Calculated properties

ruthenium tetraphosphide in C222_1
functional: WC
remark: doubtful: it includes the strain energy of another functional's geometry
heat of formation: -0.49 eV per atom